{"formula": "CsYZnSe₃", "sg": "Cmcm, no. 63", "xc": "GW (G0W0 from r2SCAN)", "calculated electronic band gap [eV]": 3.81, "experiment": "band gap = 2.29 eV (orthorhombic, single crystal, (001) face)"}
{"formula": "Cd₂Ru(CN)₆", "sg": "P-31m, no. 162", "xc": "r2SCAN + spin-orbit coupling", "SOC-induced valence-band spin splitting [meV]": 0.00, "spin-splitting coefficient α_VB [eV Å]": 0.00, "conduction-band spin splitting [meV]": 0.00, "conduction-band spin-splitting coefficient α [eV Å]": 0.00}